Calculated properties

compound	symmetry	case	method	result
Ta-Nb compound Ta4Nb3	R-3m	neutral Va(Nb) (next to 1 Nb and 7 Ta), 28 atoms per supercell	r²SCAN	N(E) within ~0.4 eV of EF 1.208 states/eV per atom
ordered Sc2Hf0.5Ti0.5O5	Cm	-	N12	calculated largest Eg near the Fermi energy 3.199 eV; calculated HOMO-LUMO gap 3.199 eV
ordered LiInS0.5Te1.5	C2	neutral Va(In), vs. pure elements, 32 atoms/cell	MACE-MPA-0 (machine-learned potential)	energy of formation 2.96 eV
YSeF	P4/nmm	-	HSE	calculated energy gap 1.81 eV